Simulation summary

(11-20)-oriented Al2NP surface (P3m1), 12.2 Å film
functional: DFT-PBE
calculated lowest direct band-gap energy E_dir: 0.768 eV

(11-20)-oriented ordered ZnS0.5Te0.5 surface (P3m1), 8.1 Å film
functional: rSCAN
calculated lowest direct band-gap energy E_dir: 2.461 eV